Cr₃RuN [#221] by DFT (r2SCAN) => net magnetic moment μ 0.00 μB per atom
MgB12H9 [P1] by DFT (r2SCAN) => net magnetic moment μ 0.00 μB per atom
SrZn₂N₂ [#164] by DFT (r2SCAN) => net magnetic moment μ 0.00 μB per atom
Cu₃VO₃ [#4] by r2SCAN+U => net magnetic moment μ 0.02 μB per atom
Cu₃MoO₃ [#139] by DFT (r2SCAN) => net magnetic moment μ 0.00 μB per atom
KLaSi [Pnma] by DFT (r2SCAN) => net magnetic moment μ 0.00 μB per atom
AcFe₂Ge₂ [#139] by DFT (r2SCAN) => net magnetic moment μ 0.00 μB per atom
BaSiO₃ [#19] by DFT (r2SCAN) => net magnetic moment μ 0.00 μB per atom
InMo₂N₃ [#164] by DFT (r2SCAN) => net magnetic moment μ 0.00 μB per atom
Cu₂ZnAs₂ [#14] by r2SCAN+rVV10 => net magnetic moment μ 0.00 μB per atom
AlW₃Mo₂O₁₂ [#65] by r2SCAN+U => net magnetic moment μ 0.00 μB per atom
CsGa₃Te₈Cl₁₂ [#6] by r2SCAN+rVV10 => net magnetic moment μ 0.00 μB per atom
Ba₃RhSe₅ [#193] by DFT (r2SCAN) (remark: the magnetic order is undecided) => net magnetic moment μ 0.10 μB per atom
InMo₃F₁₂ [#166] by DFT (r2SCAN) => net magnetic moment μ 0.00 μB per atom
Y₂ZrGeSe₆ [#14] by HSE06+D3 => net magnetic moment μ 0.00 μB per atom
CoRuO3 [Pmn21] by r2SCAN+U (remark: the magnetic order is undecided) => net magnetic moment μ 0.00 μB per atom